Calculated properties

According to DFT (r2SCAN), Np3UN4 [I4/mmm] has a cell volume per atom of 14.9 Å3/atom.
According to r²SCAN+U, La2Cu2O5 [P42/m] has a number of 5d electrons per lanthanum atom in filled states of 1.2, an occupied La 5d band center relative to the valence band maximum of -3.00 eV, a number of 4f electrons per lanthanum atom in filled states of 0.2, an occupied La 4f band center relative to the valence band maximum of -1.94 eV, a number of 3d electrons per copper atom in filled states of 9.3 and an occupied Cu 3d band center relative to the valence band maximum of -3.93 eV.